Calculated properties

Mg4Zn4S5Se3 in P3m1, Cu substituting for Zn (site 4 of 4), 1 in 12; PBEsol; substitutional energy: 1.6 eV
Y3PdAg2 in P4/mmm, gold incorporated on the palladium sublattice (Au_Pd), 1 in 4; LDA (remark: doubtful: it includes the strain energy of another functional's geometry); substitutional energy: -0.1 eV